Calculated properties

ωB97X-D3(BJ) run on reactant complex of the gas-phase abstraction Ru(EtCp)2 + CH3 → Ru(cyclo[C(CH2CH2)CHCHCHCH])(EtCp) + CH4, in the doublet electronic state finished: entropy at 298 K and 1 bar relative to the separated reactants = -102.2 J/(mol K), total Hirshfeld charge on the first reactant's atoms = 0.00 e, net spin population on the first reactant's atoms = 0.02
ωB97X-D3(BJ) run on product complex in the Mo(SiH3)F4 + HF silylation channel of the gas-phase MoF5 + SiH4 reaction, in the doublet electronic state finished: entropy at 298 K and 1 bar relative to the separated reactants = -112.2 J/(mol K), total Hirshfeld charge on the first reactant's atoms = -0.27 e, net spin population on the first reactant's atoms = 0.99
ωB97X-D3(BJ) run on reactant complex for MoOCl4(g) + B(OH)(OSiH3)2(g) → MoO(OB(OSiH3)2)Cl3(g) + HCl(g), singlet; second reactant: a molecular model of boron's hydroxyl; surface modeled: silica finished: entropy at 298 K and 1 bar relative to the separated reactants = -167.9 J/(mol K), total Hirshfeld charge on the first reactant's atoms = -0.04 e
ωB97X-D3(BJ) (ωB97X-V for some structures) run on reactant complex of the gas-phase oxidative addition Ru(PhEt) + NH3 → RuH(PhEt)(NH2), triplet; PhEt: ethylbenzene finished: entropy at 298 K and 1 bar relative to the separated reactants = -131.8 J/(mol K)
ωB97X-D3(BJ) run on pre-reactive complex of the abstraction ZnCl2 + H → ZnCl + HCl in the gas phase, in the doublet electronic state finished: entropy at 298 K and 1 bar relative to the separated reactants = -67.7 J/(mol K), Zn-H distance (additional bond between the two reactants) = 2.05 Å, Zn-H Mayer bond order (additional bond between the two reactants) = 0.24, total Hirshfeld charge on the first reactant's atoms = -0.08 e, net spin population on the first reactant's atoms = 0.26
ωB97X-D3(BJ) run on product complex of the gas-phase abstraction MoH2Cp2 + Cl → MoHCp2 + HCl, in the doublet electronic state finished: entropy at 298 K and 1 bar relative to the separated reactants = -93.4 J/(mol K), total Hirshfeld charge on the first reactant's atoms = 0.19 e, net spin population on the first reactant's atoms = 1.00
ωB97X-D3(BJ) run on the product complex of the gas-phase protolysis Rh(CH2CHCH2)3 + HCl → Rh(CH2CHCH2)2Cl + CH3CHCH2, singlet finished: entropy at 298 K and 1 bar relative to the separated reactants = -143.7 J/(mol K), total Hirshfeld charge on the first reactant's atoms = 0.34 e
ωB97X-D3(BJ) run on reactant complex of the gas-phase ligand exchange Pt(MeCp)(CH3)3 + BCl3 → Pt(MeCp)(CH3)2Cl + BCl2CH3, singlet state finished: entropy at 298 K and 1 bar relative to the separated reactants = -201.3 J/(mol K), Pt-Cl distance (additional bond between the two reactants) = 2.59 Å, Pt-Cl Mayer bond order (additional bond between the two reactants) = 0.32, C-B distance (additional bond between the two reactants) = 1.63 Å, C-B Mayer bond order (additional bond between the two reactants) = 1.00, total Hirshfeld charge on the first reactant's atoms = 0.24 e
ωB97X-D3(BJ) run on ligand-exchange intermediate for Co(CH2CHCH2)(CO)3(g) + AlCl3(g) → CoCl(CO)3(g) + Al(CH2CHCH2)Cl2(g), singlet, with both the reactant and the product bonds finished: entropy at 298 K and 1 bar relative to the separated reactants = -166.8 J/(mol K), total Hirshfeld charge on the first reactant's atoms = 0.23 e
ωB97X-D3(BJ) run on the reactant complex of the gas-phase reaction HfCl4 + SiH(NH2)3 → HfHCl3 + SiCl(NH2)3, singlet; second reactant: a molecular model of a hydride on nitride; surface modeled: silicon nitride finished: entropy at 298 K and 1 bar relative to the separated reactants = -185.7 J/(mol K), Hf-N distance (additional bond between the two reactants) = 2.38 Å, Hf-N Mayer bond order (additional bond between the two reactants) = 0.43, total Hirshfeld charge on the first reactant's atoms = -0.41 e
ωB97X-D3(BJ) run on reactant complex of the gas-phase abstraction Rh(cod)Cp + H → Rh(cyclo[CH2CH2CHCHCH2CHCHCH])Cp + H2, doublet; cod: 1,5-cyclooctadiene finished: entropy at 298 K and 1 bar relative to the separated reactants = -67.6 J/(mol K), total Hirshfeld charge on the first reactant's atoms = -0.02 e, net spin population on the first reactant's atoms = 0.03
ωB97X-D3(BJ) run on pre-reaction complex of the gas-phase ligand exchange Ga(CH3)3 + Zn(C2H5)2 → Ga(C2H5)(CH3)2 + Zn(C2H5)(CH3), singlet state finished: entropy at 298 K and 1 bar relative to the separated reactants = -177.3 J/(mol K), total Hirshfeld charge on the first reactant's atoms = -0.10 e
ωB97X-D3(BJ) run on reactant complex of the gas-phase abstraction Si(CH3)3(N(CH3)2) + OH → Si(CH2)(CH3)2(N(CH3)2) + H2O, in the doublet electronic state finished: entropy at 298 K and 1 bar relative to the separated reactants = -127.6 J/(mol K), N-O distance (additional bond between the two reactants) = 2.21 Å, N-O Mayer bond order (additional bond between the two reactants) = 0.33, total Hirshfeld charge on the first reactant's atoms = 0.16 e, net spin population on the first reactant's atoms = 0.31
ωB97X-D3(BJ) run on reactant complex of the gas-phase ligand exchange Mo(CH2CHCH2)Cp(CO)2 + Al(CH3)3 → Mo(CH2CHCH2)(CH3)(CO)2 + Al(CH3)2Cp, singlet state finished: entropy at 298 K and 1 bar relative to the separated reactants = -175.9 J/(mol K), O-Al distance (additional bond between the two reactants) = 2.10 Å, O-Al Mayer bond order (additional bond between the two reactants) = 0.34, total Hirshfeld charge on the first reactant's atoms = 0.26 e
ωB97X-D3(BJ) run on pre-reaction complex of the gas-phase silylation AlF3 + Si2H6 → Al(SiH3)F2 + SiH3F, singlet state finished: entropy at 298 K and 1 bar relative to the separated reactants = -133.6 J/(mol K), Al-H distance (additional bond between the two reactants) = 1.84 Å, Al-H Mayer bond order (additional bond between the two reactants) = 0.27, total Hirshfeld charge on the first reactant's atoms = -0.21 e
ωB97X-D3(BJ) run on pre-reaction complex of the gas-phase ligand exchange MoCl4 + Si2H6 → MoHCl3 + SiH3SiH2Cl, on the triplet surface finished: entropy at 298 K and 1 bar relative to the separated reactants = -142.1 J/(mol K), Mo-Si distance (additional bond between the two reactants) = 3.19 Å, Mo-Si Mayer bond order (additional bond between the two reactants) = 0.18, total Hirshfeld charge on the first reactant's atoms = -0.04 e, net spin population on the first reactant's atoms = 1.97
ωB97X-D3(BJ) run on post-reaction complex for the gas-phase ligand metathesis Rh(CH2CHCH2)3 + SiCl4 → Rh(CH2CHCH2)2Cl + SiCl3CH2CHCH2, singlet state finished: entropy at 298 K and 1 bar relative to the separated reactants = -163.5 J/(mol K), total Hirshfeld charge on the first reactant's atoms = 0.35 e
ωB97X-D3(BJ) run on an intermediate of the gas-phase silylation WH2Cp2 + SiH4 → WH2(SiH3)Cp + CpH, singlet, whose only reacting bonds are the old W-C and the new W-Si finished: entropy at 298 K and 1 bar relative to the separated reactants = -129.4 J/(mol K), W-H distance (additional bond between the two reactants) = 1.69 Å, W-H Mayer bond order (additional bond between the two reactants) = 0.87, H-Si distance (shorter additional bond between the two reactants) = 2.00 Å, H-Si Mayer bond order (shorter additional bond between the two reactants) = 0.23, H-Si distance (longer additional bond between the two reactants) = 2.10 Å
ωB97X-D3(BJ) run on intermediate of the gas-phase reaction Al(CH3CH(CH3)O)(CH3)2 + Si(NH2)(OSiH3)3 → Al(CH3)2(NH2) + Si(OSiH3)3(OCH(CH3)2), singlet, with both the old and the new bonds; second reactant: a molecular model of an amino group on oxide; surface modeled: silicon oxynitride finished: entropy at 298 K and 1 bar relative to the separated reactants = -273.8 J/(mol K), total Hirshfeld charge on the first reactant's atoms = 0.12 e
ωB97X-D3(BJ) run on gas-phase adduct of TiF4 with HCOOH preceding protonolysis to Ti(HCOO)F3 and HF, singlet state finished: entropy at 298 K and 1 bar relative to the separated reactants = -150.5 J/(mol K), total Hirshfeld charge on the first reactant's atoms = -0.17 e
ωB97X-D3(BJ) run on the reactant complex of the gas-phase ligand exchange Cu(acac)2 + AlCl3 → Cu(acac)Cl + Al(acac)Cl2, doublet; acac: acetylacetonate finished: entropy at 298 K and 1 bar relative to the separated reactants = -172.9 J/(mol K), total Hirshfeld charge on the first reactant's atoms = 0.34 e, net spin population on the first reactant's atoms = 1.00
ωB97X-D3(BJ) run on ligand-exchange intermediate for HfI4(g) + Al(CH3)2Cl(g) → HfClI3(g) + Al(CH3)2I(g), singlet, with both the reactant and the product bonds finished: entropy at 298 K and 1 bar relative to the separated reactants = -163.4 J/(mol K), total Hirshfeld charge on the first reactant's atoms = 0.03 e
ωB97X-D3(BJ) run on reactant complex of the gas-phase oxidative addition MoCp2 + SiH4 → MoH(SiH3)Cp2, on the triplet surface finished: entropy at 298 K and 1 bar relative to the separated reactants = -98.9 J/(mol K), total Hirshfeld charge on the first reactant's atoms = 0.02 e, net spin population on the first reactant's atoms = 1.99
ωB97X-D3(BJ) run on the product complex of the gas-phase abstraction MoBr4 + CH3 → MoBr3 + CH3Br, quartet finished: entropy at 298 K and 1 bar relative to the separated reactants = -121.8 J/(mol K), total Hirshfeld charge on the first reactant's atoms = -0.14 e, net spin population on the first reactant's atoms = 2.98